Simulation summary

Task: estimate the DFT (r2SCAN) result for the (110) surface of CdO (space group F-43m) (7.2 Å film).
Answer: electron affinity 5.02 eV

Q: What does DFT-PBE give for the neutral tantalum self-interstitial in TaC (space group No. 156) (30-atom cell)?
A: The electronic density of states near the Fermi level (within about 0.4 eV) is 0.382 states/eV per atom.

Q: What does DFT-PBE give for Ir4Ni2Pd2Ge3Si5 (space group Pm)?
A: The electronic density of states near the Fermi level (within about 0.4 eV) is 0.310 states/eV per atom.

Task: estimate the DFT-PBE result for the (11-20) surface of SrCdZnAs2 (space group P3m1) (6.5 Å film) (remark: doubtful: it includes the strain energy of another functional's geometry).
Answer: E_surf 0.54 J/m²